Calculations on a 2D form of Ga₆Te₃Se₂S with PBE yield a highest zone-centre vibration of the computed cell of 285.0 cm⁻¹. Calculations on a (100)-oriented surface of CoAuSi₂ in Pmn2₁ (5.3 Å slab) with PBE yield a mean distance to the nearest neighbour of 2.281 Å, a distance between the film's outermost nuclei of 3.720 Å and a shortest distance between two atoms of 2.215 Å. With optB88-vdW, we obtain for SnBiSbTe₄ in R3m (remark: doubtful: it includes the strain energy of another functional's geometry) an energy of formation of -0.22 eV per atom. With MACE-MPA-0+D3(BJ) (machine-learned potential), we obtain for neutral H in an interstitial position (Hᵢ) in rock salt SrO (32-atom host supercell, O-rich regime) a defect formation energy of 0.75 eV. Calculations on a neutral P vacancy in rock-salt ScP in Fm-3m (32-atom cell) with PW91 yield a density of states within about 0.4 eV of the Fermi level of 0.248 states/eV per atom. Calculations on HfNb₃C₄ in R-3m with r²SCAN yield a lattice constant a of 3.192 Å and a lattice constant c of 31.31 Å. Calculations on a sheet of SiC in P-6m2 (1 layer) with LDA yield a cleavage energy of 0.42 J/m². Calculations on a (111)-oriented surface of L12 MnNi₃ in Pm-3m (4.0 Å slab) with PBEsol yield a mean distance to the nearest neighbour of 2.416 Å, a distance between the film's outermost nuclei of 2.227 Å and a shortest distance between two atoms of 2.394 Å.